| Crystal | System | Method | Lowest energy found relative to the nearest-neighbour configuration for defects 3.57 Å apart in charge state 0 [eV] | Lowest energy found relative to the nearest-neighbour configuration for defects 3.73 Å apart in charge state 0 [eV] | Lowest energy found relative to the nearest-neighbour configuration for defects 3.92 Å apart in charge state 0 [eV] | Lowest energy found relative to the nearest-neighbour configuration for defects 4.28 Å apart in charge state 0 [eV] | Lowest energy found relative to the nearest-neighbour configuration for defects 4.52 Å apart in charge state 0 [eV] | Lowest energy found relative to the nearest-neighbour configuration for defects 4.77 Å apart in charge state 0 [eV] |
|---|---|---|---|---|---|---|---|---|
| m-HfO2 | complex formed by lanthanum substituting for hafnium and fluorine substituting for oxygen | r²SCAN | 0.29 | 0.39 | 0.33 | 0.35 | 0.34 | 0.29 |